Simulation summary

formula; symmetry; system; functional; work function [eV]
yttrium germanide (Y3Ge2); P4/mbm; (100) slab; r2SCAN; 3.25
Zr3Co; Cmcm; (001) surface; r2SCAN; 2.99
lithium hafnium telluride (LiHf5Te10); P-1; (01-1) slab; r2SCAN+rVV10; 4.05
Ca-Pt-Zn compound CaPt2Zn4; P42/mnm; (211) slab; r2SCAN; 4.01
TiB12; Fm-3m; (110) surface; r2SCAN+rVV10; 4.48
scandium rhodium silicide (ScRhSi2); Pnma; (101) slab; r2SCAN; 4.46
CaNiAl4; Cmcm; (100) surface, no spin; r2SCAN; 4.01
La-Pd-In compound LaPdIn4; Cmcm; (100) slab; RPBE; 3.75
Mg-Rh-In compound Mg3RhIn; Cmcm; (041) slab; r2SCAN; 3.70
Zr-Zn compound ZrZn3; Pm-3m; (111) slab; r2SCAN; 3.53
palladium boride (Pd5B); P21/c; (11-2) slab; r2SCAN; 4.77
Au-Ga compound AuGa2; Fm-3m; (100) slab; r2SCAN; 4.62